GePdPt in No. 119, Co_Pt center, 25% Co doping | r2SCAN | density of states within about 0.4 eV of the Fermi energy: 0.366 states/eV per atom
Zn4SnGeSi2As8 in P1 | r2SCAN | average bond length from Sn to its 4 closest atoms: 2.594 Å
Ba₂BiO₆Ta in No. 148, Rb_Ba center, 1/6 substitution | HSE06 (remark: doubtful: it includes the strain energy of another functional's geometry) | energy of substitution: 3.85 eV
HfZrNi4 in F-43m, neutral Hf vacancy, 24-atom cell | PBEsol | density of states within about 0.4 eV of the Fermi energy: 0.840 states/eV per atom
CdCu₂GeSe₄ in No. 31, (010) slab, film 13.7 angstroms in thickness | HISS | electron affinity (EA): 4.53 eV
As₂CuYb in No. 129, (100) slab, film 3.9 angstroms in thickness | HSE06 | E_vac − E_F: 4.76 eV
Al₃GaSc₁₂ in No. 123, neutral v_Sc center (site 4 of 5), 32-site supercell | HISS | density of states within about 0.4 eV of the Fermi energy: 0.964 states/eV per atom
CdO₆SnW in No. 102 | HISS | average electron effective mass: 0.83 m₀